Computed values

aqueous Ti–N bond cleavage by HF and H₃O⁺ in the TiF₃-NHTi(OH)₃ cluster model of an oxidized titanium nitride surface, 1 M pre-complexed etchant, +3 explicit H2O, new metal-ligand bond forms first by PBE0-D3(BJ)/SMD//B3LYP-D4 (remark: this method missed its lab check; in ωB97M-V/SMD it lies below a neighboring minimum, so is no barrier from that side; includes the metal's uptake of water; the metal may hold too few waters; forms with a further bridge, which can be much lower, were left out) → Gibbs free energy of the second transition state (H transfer) relative to the separated reactants at 25 °C -60.0 kJ mol⁻¹
H₃O⁺-assisted cleavage of the Si–N bond by H₃PO₄ in water for the Si(CH₂SiH₃)(OH)₂-NHSiH₃ cluster model of SiCN, 1 M pre-complexed etchant, +3 explicit H2O, associative route by LC-ωPBE-D3(BJ)/SMD//B3LYP-D4 (remark: this method missed its lab check; in ωB97M-V/SMD it lies below a neighboring minimum, so is no barrier from that side) → ΔG of TS2 vs. separated reactants (Si–N cleavage, 25 °C) 9.4 kJ mol⁻¹
the aqueous cleavage of the Ga-As bond of Ga(OH)2(H2O)-AsH2 (a cluster model of GaAs) by water, no further explicit waters, etchant at 1 mol/L, hydrolysis by ωB97M-V/C-PCM//B3LYP-D4 (remark: this method missed its lab check; includes the metal's uptake of water; the metal may hold too few waters) → ΔG of TS2 vs. separated reactants (Ga–As cleavage, 25 °C) 37.5 kJ mol⁻¹
H₃O⁺-assisted cleavage of the Si–N bond by H₃PO₄ in water for the Si(CH₃)(OH)₂-NHSiH₃ cluster model of SiCN, 1 M pre-complexed etchant, +3 explicit H2O, associative route by r²SCAN-D4/SMD//B3LYP-D4 (remark: this method missed its lab check; in ωB97M-V/SMD it lies below a neighboring minimum, so is no barrier from that side) → ΔG of TS2 vs. separated reactants (Si–N cleavage, 25 °C) 9.9 kJ mol⁻¹
wet-etch step in which aqueous Cl⁻ breaks the W-O bond of the WO₃ cluster model WO₂(OH)-OWO₂OH, extra explicit waters: 3, etchant: 1 M, path: new group binds to the metal first by PBE0-D3(BJ)/SMD//B3LYP-D4 (remark: this method missed its lab check; no saddle was found, so a constrained structure stands in for it; includes the metal's uptake of water; the metal may hold too few waters; forms with a further bridge, which can be much lower, were left out) → ΔG of TS2 vs. separated reactants (W–O cleavage, 25 °C) 3.5 kJ mol⁻¹
aqueous cleavage of the Si-O bond of Si(OSiH3)2(SiH3)-OSiH3 (a cluster model of silicon's native oxide) by H3PO4, 3 added explicit waters, c(etchant) = 1 mol/L, along the associative path by PBE0-D3(BJ)/SMD//B3LYP-D4 (remark: this method missed its lab check; in ωB97M-V/SMD it lies below a neighboring minimum, so is no barrier from that side) → free-energy change from the separated reactants to the second transition state (Si–O bond scission accompanied by hydrogen transfer) at 25 °C 69.7 kJ mol⁻¹
cleavage of the Si-N bond in Si(NH₂)(OH)₂-NH₂ (Si3N4 cluster model) by aqueous F⁻ in the presence of NH₄⁺, 1 M pre-complexed etchant, +3 explicit H2O, associative route by ωB97M-V/SMD//B3LYP-D4 (remark: this method missed its lab check; in ωB97M-V/SMD it lies below a neighboring minimum, so is no barrier from that side) → Gibbs free energy of the second transition state (H transfer) relative to the separated reactants at 25 °C 27.3 kJ mol⁻¹
GeF₃-NHGe(OH)₃ + HF reaction in water (Ge–N cleavage, cluster model of an oxidized Ge nitride surface), 3 added explicit waters, c(etchant) = 1 mol/L, along the associative path by ωB97M-V/C-PCM//B3LYP-D4 (remark: this method missed its lab check; in ωB97M-V/SMD it lies below a neighboring minimum, so is no barrier from that side) → Gibbs free energy of the second transition state (H transfer) relative to the separated reactants at 25 °C 19.4 kJ mol⁻¹, ΔG(separated reactants → TS3) at 25 °C with 2 H transfers in TS3 24.7 kJ mol⁻¹